[r2SCAN meta-GGA] Pd3Pt (Cmmm): imaginary part of the dielectric constant due to interband transitions at 0.5 eV = 91, imaginary part of the dielectric constant due to interband transitions at 0.75 eV = 56, imaginary part of the dielectric constant due to interband transitions at 1 eV = 44, imaginary part of the dielectric constant due to interband transitions at 1.25 eV = 37, imaginary part of the dielectric constant due to interband transitions at 1.5 eV = 30, imaginary part of the dielectric constant due to interband transitions at 2 eV = 18
[r2SCAN meta-GGA] Ag5Al (Pmmn): imaginary part of the dielectric constant due to interband transitions at 0.5 eV = 82, imaginary part of the dielectric constant due to interband transitions at 0.75 eV = 33, imaginary part of the dielectric constant due to interband transitions at 1 eV = 16, imaginary part of the dielectric constant due to interband transitions at 1.25 eV = 8.4, imaginary part of the dielectric constant due to interband transitions at 1.5 eV = 5.0, imaginary part of the dielectric constant due to interband transitions at 2 eV = 3.7
[r2SCAN meta-GGA] ScTi3Sn2N2 (P3m1): imaginary part of the dielectric constant due to interband transitions at 0.5 eV = 60, imaginary part of the dielectric constant due to interband transitions at 0.75 eV = 37, imaginary part of the dielectric constant due to interband transitions at 1 eV = 22, imaginary part of the dielectric constant due to interband transitions at 1.25 eV = 24, imaginary part of the dielectric constant due to interband transitions at 1.5 eV = 21, imaginary part of the dielectric constant due to interband transitions at 2 eV = 18
[r2SCAN meta-GGA] Mg3Pd2Y2 (C2/m): imaginary part of the dielectric constant due to interband transitions at 3 eV = 5.9, imaginary part of the dielectric constant due to interband transitions at 5 eV = 6.3
[r2SCAN meta-GGA] Ge7Sc3 (Cmmm): imaginary part of the dielectric constant due to interband transitions at 0.5 eV = 88, imaginary part of the dielectric constant due to interband transitions at 0.75 eV = 63, imaginary part of the dielectric constant due to interband transitions at 1 eV = 55, imaginary part of the dielectric constant due to interband transitions at 1.25 eV = 43, imaginary part of the dielectric constant due to interband transitions at 1.5 eV = 42, imaginary part of the dielectric constant due to interband transitions at 2 eV = 30
[r2SCAN meta-GGA] LaSi3Ta (P63/mmc): imaginary part of the dielectric constant due to interband transitions at 0.5 eV = 27, imaginary part of the dielectric constant due to interband transitions at 0.75 eV = 30, imaginary part of the dielectric constant due to interband transitions at 1 eV = 15, imaginary part of the dielectric constant due to interband transitions at 1.25 eV = 13, imaginary part of the dielectric constant due to interband transitions at 1.5 eV = 17, imaginary part of the dielectric constant due to interband transitions at 2 eV = 21
[r2SCAN meta-GGA] dhcp Co (P63/mmc): imaginary part of the dielectric constant due to interband transitions at 3 eV = 14, imaginary part of the dielectric constant due to interband transitions at 5 eV = 4.2
[r2SCAN meta-GGA] AlIn3La2Zn4 (P-4m2): imaginary part of the dielectric constant due to interband transitions at 3 eV = 17, imaginary part of the dielectric constant due to interband transitions at 5 eV = 6.4
[r2SCAN meta-GGA] CaGaNi (P4/nmm): imaginary part of the dielectric constant due to interband transitions at 0.5 eV = 41, imaginary part of the dielectric constant due to interband transitions at 0.75 eV = 26, imaginary part of the dielectric constant due to interband transitions at 1 eV = 27, imaginary part of the dielectric constant due to interband transitions at 1.25 eV = 17, imaginary part of the dielectric constant due to interband transitions at 1.5 eV = 16, imaginary part of the dielectric constant due to interband transitions at 2 eV = 11
[r2SCAN meta-GGA] IrPt4Sc5 (P4/mmm): imaginary part of the dielectric constant due to interband transitions at 3 eV = 3.6, imaginary part of the dielectric constant due to interband transitions at 5 eV = 20
[r2SCAN meta-GGA] PdZn2Zr (Cmcm): imaginary part of the dielectric constant due to interband transitions at 3 eV = 12, imaginary part of the dielectric constant due to interband transitions at 5 eV = 8.1
[r2SCAN meta-GGA] PdCu4Au (F-43m): imaginary part of the dielectric constant due to interband transitions at 3 eV = 9.7, imaginary part of the dielectric constant due to interband transitions at 5 eV = 3.5
[r2SCAN meta-GGA] P3Pt7ScSr2 (I-4m2): imaginary part of the dielectric constant due to interband transitions at 0.5 eV = 30, imaginary part of the dielectric constant due to interband transitions at 0.75 eV = 27, imaginary part of the dielectric constant due to interband transitions at 1 eV = 42, imaginary part of the dielectric constant due to interband transitions at 1.25 eV = 35, imaginary part of the dielectric constant due to interband transitions at 1.5 eV = 30, imaginary part of the dielectric constant due to interband transitions at 2 eV = 19
[r2SCAN meta-GGA] Fe2CoSn (F-43m): imaginary part of the dielectric constant due to interband transitions at 0.5 eV = 16, imaginary part of the dielectric constant due to interband transitions at 0.75 eV = 8.7, imaginary part of the dielectric constant due to interband transitions at 1 eV = 9.3, imaginary part of the dielectric constant due to interband transitions at 1.25 eV = 18, imaginary part of the dielectric constant due to interband transitions at 1.5 eV = 27, imaginary part of the dielectric constant due to interband transitions at 2 eV = 22
[r2SCAN meta-GGA] Au5MgSc4 (P4/mmm): imaginary part of the dielectric constant due to interband transitions at 0.5 eV = 73, imaginary part of the dielectric constant due to interband transitions at 0.75 eV = 33, imaginary part of the dielectric constant due to interband transitions at 1 eV = 16, imaginary part of the dielectric constant due to interband transitions at 1.25 eV = 11, imaginary part of the dielectric constant due to interband transitions at 1.5 eV = 10, imaginary part of the dielectric constant due to interband transitions at 2 eV = 8.3
[r2SCAN meta-GGA] Ag2As2Sr (P4/nmm): imaginary part of the dielectric constant due to interband transitions at 3 eV = 9.5, imaginary part of the dielectric constant due to interband transitions at 5 eV = 7.5
[r2SCAN meta-GGA] PrPdSb (P63/mmc): imaginary part of the dielectric constant due to interband transitions at 0.5 eV = 2.4, imaginary part of the dielectric constant due to interband transitions at 0.75 eV = 1.7, imaginary part of the dielectric constant due to interband transitions at 1 eV = 3.6, imaginary part of the dielectric constant due to interband transitions at 1.25 eV = 39, imaginary part of the dielectric constant due to interband transitions at 1.5 eV = 28, imaginary part of the dielectric constant due to interband transitions at 2 eV = 18
[r2SCAN meta-GGA] SrIrCu2 (R-3m): imaginary part of the dielectric constant due to interband transitions at 3 eV = 10, imaginary part of the dielectric constant due to interband transitions at 5 eV = 4.2
[r2SCAN+rVV10] CaInNSr2 (P4/mmm): imaginary part of the dielectric constant due to interband transitions at 3 eV = 8.6, imaginary part of the dielectric constant due to interband transitions at 5 eV = 5.0
[r2SCAN meta-GGA] CaIrZn4 (Pmma): imaginary part of the dielectric constant due to interband transitions at 0.5 eV = 73, imaginary part of the dielectric constant due to interband transitions at 0.75 eV = 64, imaginary part of the dielectric constant due to interband transitions at 1 eV = 38, imaginary part of the dielectric constant due to interband transitions at 1.25 eV = 33, imaginary part of the dielectric constant due to interband transitions at 1.5 eV = 30, imaginary part of the dielectric constant due to interband transitions at 2 eV = 16
[r2SCAN meta-GGA] GeLi (I41/a): imaginary part of the dielectric constant due to interband transitions at 0.5 eV = 2.3, imaginary part of the dielectric constant due to interband transitions at 0.75 eV = 8.7, imaginary part of the dielectric constant due to interband transitions at 1 eV = 14, imaginary part of the dielectric constant due to interband transitions at 1.25 eV = 28, imaginary part of the dielectric constant due to interband transitions at 1.5 eV = 24, imaginary part of the dielectric constant due to interband transitions at 2 eV = 24
[r2SCAN meta-GGA] Al3RuY3 (C2/m): imaginary part of the dielectric constant due to interband transitions at 0.5 eV = 70, imaginary part of the dielectric constant due to interband transitions at 0.75 eV = 49, imaginary part of the dielectric constant due to interband transitions at 1 eV = 36, imaginary part of the dielectric constant due to interband transitions at 1.25 eV = 28, imaginary part of the dielectric constant due to interband transitions at 1.5 eV = 20, imaginary part of the dielectric constant due to interband transitions at 2 eV = 15
[r2SCAN meta-GGA] C15 Cr2Ta: imaginary part of the dielectric constant due to interband transitions at 0.5 eV = 52, imaginary part of the dielectric constant due to interband transitions at 0.75 eV = 28, imaginary part of the dielectric constant due to interband transitions at 1 eV = 22, imaginary part of the dielectric constant due to interband transitions at 1.25 eV = 29, imaginary part of the dielectric constant due to interband transitions at 1.5 eV = 33, imaginary part of the dielectric constant due to interband transitions at 2 eV = 48
[r2SCAN meta-GGA] Ba2IrPdZn6 (Fm-3m): imaginary part of the dielectric constant due to interband transitions at 0.5 eV = 5.3, imaginary part of the dielectric constant due to interband transitions at 0.75 eV = 15, imaginary part of the dielectric constant due to interband transitions at 1 eV = 12, imaginary part of the dielectric constant due to interband transitions at 1.25 eV = 4.3, imaginary part of the dielectric constant due to interband transitions at 1.5 eV = 3.7, imaginary part of the dielectric constant due to interband transitions at 2 eV = 9.7